First-principles data

When Y₄RhAg (space group F4̄3m) is calculated with r2SCAN meta-GGA, the net magnetization is 0.00 μB/atom.